Calculated properties

Mg2InSbTe2 in P3m1 by DFT (r2SCAN) → V/N 34 Å³ per atom
Ti₂VB₆ in No. 191 by DFT (r2SCAN) → V/N 8 Å³ per atom
Hg2WSe2 in R3m by HSEsol → V/N 23 Å³ per atom
Ti₃Ni₃BeSi₂ in No. 189 by DFT (r2SCAN) → V/N 12 Å³ per atom